With HSE06, we obtain for BiOF (I4122) a magnetic moment per atom of 0.00 μ_B/atom.

With r2SCAN+rVV10, we obtain for TaSe₂Cl₂ (#12) a V/N of 23.2 A^3/atom.

With r2SCAN+rVV10, we obtain for K₂AgVSe₄ (#70) (NSP calculation) a calculated E_g of 1.21 eV.

With r²SCAN, we obtain for CoRuF₆ (#148) a V/N of 12.4 A^3/atom.